Calculations on a free pair of neutral vanadium and chromium atoms (lowest electronic state found, relative to the separate atoms) with scalar-relativistic Hartree-Fock (remark: not checked against measurements) yield an interaction energy (0.5 Å apart) of 1035.0 eV, an interaction energy (0.6 Å apart) of 532.9 eV, an interaction energy (0.7 Å apart) of 284.5 eV, an interaction energy (0.8 Å apart) of 159.2 eV, an interaction energy (0.9 Å apart) of 94.15 eV and an interaction energy (1 Å apart) of 58.20 eV.
With a collision-limit estimate on ωB97M(2)//PBE0-D3(BJ), we obtain for the gas-phase reaction ZrMe2 → ZrMe + Me (remark: not checked against measurements; a ground state's spin is unsure) a log10 of an upper bound on the high-pressure rate constant in s⁻¹ (200 °C) of -14.9, a log10 of an upper bound on the high-pressure rate constant in s⁻¹ (300 °C) of -9.4 and a log10 of an upper bound on the high-pressure rate constant in s⁻¹ (400 °C) of -5.5.